{"formula": "AlGa3P2Sb2", "sg": "P3m1, no. 156", "xc": "MACE-MPA-0 (machine-learned potential)", "atomic volume [Å3/atom]": 25}
{"formula": "Al2NiSc", "sg": "Cmcm, no. 63", "xc": "DFT-r2SCAN", "electron-phonon resistivity at 300 K [μΩ cm]": 17}